intermetallic Sc₅Cd₄ (space group No. 193) by r²SCAN → net spin moment 0.00 μ_B/atom